formula & symmetry & case & method & remark & result & measured \\
\hline
orthorhombic Y$_{2}$SnSb & Cmcm & - & r2SCAN+rVV10 & - & average volume per atom 28.5 Å3/atom & - \\
NpNiGa5 & P4/mmm & - & DFT-r2SCAN & - & site magnetic moment (max.) 3.41 Bohr magnetons; μ_0M_s 0.00 T; spin polarization ratio at the Fermi energy (absolute value) 0.00 %; ferromagnetic stabilization energy relative to the lowest competing magnetic order -124 meV per magnetic atom & - \\
(110)-oriented cubic Hf$_{2}$RuOs surface & Fm$\bar{3}$m & - & DFT-r2SCAN & - & specific surface energy 2.69 J/m^2 & - \\
tetragonal ZnIn$_{2}$PbP$_{4}$ & I$\bar{4}$2m & - & G0W0 with spin-orbit coupling & - & calculated band-gap energy 0.61 eV & - \\
rhombohedral Ba$_{24}$Sr$_{7}$MgO$_{32}$ & R3m & - & r2SCAN0 & - & net magnetization 0.00 Bohr magnetons per atom & - \\
monoclinic Ba$_{3}$IrAu & P2$_{1}$/m & - & DFT-r2SCAN & the magnetic order is undecided & net magnetization 0.05 Bohr magnetons per atom & - \\
Ca15PbBi32O64 & C2/m & - & r2SCAN+rVV10 & - & net magnetization 0.00 Bohr magnetons per atom & - \\
rhombohedral ZrNb$_{3}$C$_{4}$ & R$\bar{3}$m & - & r2SCAN+rVV10 & - & compression modulus 295 GPa & - \\
triclinic Ca$_{16}$Mg$_{7}$MoBi$_{16}$ & P1 & - & r2SCAN+rVV10 & - & formation energy per atom -0.82 eV/atom & - \\
tetragonal ZnBeTe$_{2}$ & I$\bar{4}$2d & neutral Zn monovacancy, Zn-rich & DFT-r2SCAN & - & formation enthalpy 2.74 eV & - \\
CdPo & F-43m & - & DFT-r2SCAN & - & volumetric mass density 6.95 g/cc; E$_{compound}$ − E$_{competing}$ phases -209 meV atom⁻¹; cohesive energy per atom 1.99 eV/atom & density = 7.2 g/cm³ (sphalerite) \\
cubic SnSi$_{26}$C$_{27}$ & F$\bar{4}$3m & - & r2SCANh & - & net magnetization 0.00 Bohr magnetons per atom & - \\
CsCl-type TiCo & - & - & DFT-r2SCAN & - & volumetric mass density 6.65 g/cc; E$_{compound}$ − E$_{competing}$ phases -82 meV atom⁻¹; cohesive energy per atom 5.10 eV/atom; DOS at E$_{F}$ 0.57 per eV per atom & - \\
Mo2AlC MAX phase & P63/mmc & - & DFT-r2SCAN & - & formation energy E$_{f}$ of the most favorable swap defect between two different elements 1.88 eV & - \\
half-Heusler ScPtSb & - & - & DFT-HSE06 & - & p-type Fermi surface complexity factor calculated with the HSE06 hybrid functional 2.2; HSE06 hole effective mass along the lightest direction 0.31 m_0; HSE06 hole effective mass along the heaviest direction 0.31 m_0; minimum same-k energy spacing between the topmost valence band and the next near the valence band maximum in HSE06 0.00 eV; assured valence-band Fermi surface complexity factor N$_{v}$*K* from HSE06 2.2; assured hole density-of-states effective mass (HSE06) 0.52 m_0 & - \\
trigonal Mn$_{13}$Ge$_{2}$ & P$\bar{3}$m1 & - & DFT-r2SCAN & - & average energy of a set of vacancies 0.52 eV & - \\
monoclinic Y$_{3}$GaTe$_{2}$ & C2/m & neutral Te monovacancy, Te-rich & r2SCAN+rVV10 & - & formation enthalpy 4.18 eV & - \\
orthorhombic Ag$_{2}$Zn$_{7}$ & Cmcm & - & DFT-r2SCAN & - & formation energy per atom -0.04 eV/atom & - \\
hexagonal AlB$_{2}$ & P6/mmm & - & DFT-PBEsol & - & formation energy per atom -0.07 eV/atom & formation enthalpy = -67 kJ/mol (hexagonal) \\
triclinic Ba$_{7}$MgW$_{8}$O$_{32}$ & P1 & non-spin-polarized & B3LYP & - & average volume per atom 17.1 Å3/atom & - \\
pyrochlore Cd$_{2}$Ta$_{2}$O$_{7}$ & - & substitutional Ga on the Cd site & a hydrogen-like model (on r2SCAN's band mass) & a hydrogen-like estimate & HSE06 donor ionization energy 0.00 eV; depth of the deepest CTL from the closest band edge (HSE06 hybrid functional) 0.00 eV & - \\
(101)-oriented tetragonal BiAsO$_{4}$ surface & I4$_{1}$/a & - & DFT-r2SCAN & - & specific surface energy 0.56 J/m^2 & - \\
AgCuZnSnTe4 & I-4 & - & r2SCAN+rVV10 & - & average volume per atom 29.9 Å3/atom & - \\
tetragonal Ag$_{2}$CdSiTe$_{4}$ & I$\bar{4}$2m & - & DFT-HSE06 & - & calculated smallest direct gap 1.07 eV & - \\
(011)-oriented orthorhombic LiNbO$_{3}$ surface & Pnma & - & DFT-r2SCAN & - & specific surface energy 0.60 J/m^2 & - \\
(11$\bar{1}$)-oriented monoclinic BaSe$_{2}$S surface & P2$_{1}$ & - & DFT-r2SCAN & - & specific surface energy 0.35 J/m^2 & - \\
(110)-oriented cubic ordered Ga$_{0.875}$Al$_{0.125}$Sb surface & F$\bar{4}$3m & - & r2SCAN+rVV10 & - & specific surface energy 0.70 J/m^2 & - \\
Hf2Zr2O & P4/mmm & interstitial F & DFT (LDA) & - & E$_{b}$ of one added F atom 3.69 eV; V(host + one F atom) − V(host) 3.9 Å³; change in total cell magnetisation on addition of one fluorine atom 0.00 Bohr magnetons & - \\
monoclinic Re$_{2}$RhPt$_{8}$ & C2/m & - & BEEF-vdW & - & average volume per atom 15.5 Å3/atom & - \\
rhombohedral Al4C3 & R-3m & - & r2SCAN+rVV10 & no self-trapped carrier was found & electron self-trapping energy 0.00 eV; E$_{ST}$ (electron localised on a metal or metalloid) 0.00 eV & - \\
rhombohedral Zn$_{7}$Ni$_{8}$SnO$_{16}$ & R$\bar{3}$m & - & r2SCAN+U & - & compression modulus 190 GPa & - \\
monoclinic Ba$_{8}$TiW$_{16}$O$_{51}$(TeO$_{3}$)$_{7}$ & Cm & - & DFT-HSE06 & - & calculated band-gap energy 4.13 eV & - \\